Calculated properties

[HSE06-D3(BJ)//r²SCAN+rVV10] OH-terminated amorphous HfO2 (6.7 OH nm⁻²), reaction O-H* + HfCp(NMe2)3 → O-Hf(C5H5)(NMe2)2* + HNMe2 (HfCp(NMe2)3 = (cyclopentadienyl)tris(dimethylamido)hafnium) at a full inhibitor layer of 1-octanethiol (bound by OctSH + OH* → C8H17S* + H2O; 4.2 per nm²), less one molecule per cell,, simulation cell cross-section 1.19 nm² (remark: not checked against measurements; a spectator ligand has slipped on or left its metal; a surface atom is drawn up, over an unknown barrier; one patch of a glass that a learned potential made): ΔE_rxn (separated reactants → adsorbed products) = 0.84 eV